{"formula": "AlGaHf4", "sg": "P4/nbm", "xc": "LDA (VWN)", "remark": "doubtful: it includes the strain energy of another functional's geometry", "total energy with respect to the I422-ordered phase [meV/atom]": 1.297}
{"formula": "CdCu2F8Zn", "sg": "Cccm", "xc": "PBE+U", "remark": "doubtful: it includes the strain energy of another functional's geometry", "total energy with respect to the I422-ordered phase [meV/atom]": -2.685}